DFT results

[DD-PBE0 on HSE06 geometries] monoclinic hafnium oxide, Ba–Ta defect pair (Ba_Hf–Ta_Hf), charge 0, spin 1/2, about C1 symmetry, nucleus: Ta with 7 O at 1.85 to 2.24 Å, part of the defect, 4.68 Å from the atom with the most spin (remark: transition-metal guests' couplings missed their lab check; this charge is never the stable one; the PAW potential made test molecules' isotropic parts too large; the isotropic part lacks core polarization): isotropic hyperfine coupling constant of ¹⁸¹Ta = -0.66 MHz